DFT results

According to DFT (r2SCAN), H interstitial near the o-Hf0.5Zr0.5O2(100)/a-SiO2 interface (z = 6.4 Å into a-SiO2 (z = 0 at interface 1), nearest bonded atoms 1 O at q = +1 and 1 Si at q = -1) (remark: one site in one model; a metastable level in HSE06; the H stays a proton, with its electrons on the stack's own atoms; the same calculation in HSE06 missed its lab check) has a transition level above valence band of orthorhombic Hf0.5Zr0.5O2 (+1/0) of 3.86 eV.